Ti3O (space group P312), r2SCAN structure by LAK + Boltzmann transport with a constant mean free path (remark: not checked against measurements) => transverse orbital magnetoresistance Δρ/ρ (averaged over three axes, with field times mean free path at 100 T nm) 1.6 %, transverse orbital magnetoresistance Δρ/ρ (averaged over three axes, with field times mean free path at 1000 T nm) 34 %, longitudinal orbital magnetoresistance Δρ/ρ (averaged over three axes, with field times mean free path at 100 T nm) 0.79 %, longitudinal orbital magnetoresistance Δρ/ρ (averaged over three axes, with field times mean free path at 1000 T nm) 14 %
acetylacetone (enol) adsorbed on Si(110), with one H on each top Si atom, coverage 0.80 per nm², intact by r2SCAN+rVV10 (remark: at best metastable, as a reacted form is lower in r2SCAN+rVV10) => net Bader charge on the adsorbate -0.01 e, vacuum level shift on adsorption -0.30 eV
fluorinated (111) facet of bixbyite In2O3 carrying 3.4 F per square nanometre, reaction In(C2H5)2* + F* + Zn(C2H5)2(g) → In(C2H5)3* + ZnF(C2H5)(g) at a top In atom (originally bonded to 3 O and 3 F), 1.78 nm² cell by r2SCAN+rVV10 (remark: not checked against measurements; a state may be metastable) => reaction energy of the ligand's uptake 1.13 eV
gaseous Sn(C14H22N2), from the crystal with space group Cmcm, 2 formula units per primitive cell by rev-vdW-DF2 => dipole moment 1.70 D, lowest harmonic wavenumber 37 cm-1, mean Sn-N bond length 2.100 Å
GaP (space group F-43m), As_Ga at the (111) CTB, a rotation twin, charge 0 by r2SCAN (VASP) => relaxation volume (far from the fault) 9.0 Å³
MgO (space group Fm-3m), P on O's site, net spin 1 μB at charge +4 and 0 μB at charge +3 by HISS (remark: it has rearranged away from the named sites; one charge is never the lowest (negative U); an unsure charge correction; such values missed their lab check) => relaxation energy (charge +4, from the geometry of charge +3) 1.31 eV, Huang Rhys factor (charge +4, from the geometry of charge +3) 19, effective phonon energy (charge +4, along the +4/+3 configuration coordinate) 60 meV, relaxation energy (charge +3, from the geometry of charge +4) 1.38 eV, Huang Rhys factor (charge +3, from the geometry of charge +4) 20, effective phonon energy (charge +3, along the +4/+3 configuration coordinate) 61 meV
gas-phase reaction Ca(NH2)2 → Ca(NH2) + NH2 by PBE0-D3(BJ) => Ca-N distance to the leaving ligand in the reactant 2.156 Å, total Wiberg-Mayer bond order to the leaving ligand 0.44, relaxed force constant of the bond that breaks 178 N/m, Bader charge on the leaving ligand in the reactant -0.79 e, electronic dissociation energy to unrelaxed fragments 316 kJ/mol
splitting of a free CoF(CO)3 molecule into neutral Co(CO)3 and F fragments by ωB97M-V//ωB97X-D3(BJ) (remark: not checked against measurements; a ground state's spin is unsure) => bond dissociation energy at 0 K 4.34 eV